TiMoN2 (space group P-6m2), (11-20) surface, 7.0 Å film
functional: DFT-r2SCAN
calculated bandgap: 0.00 eV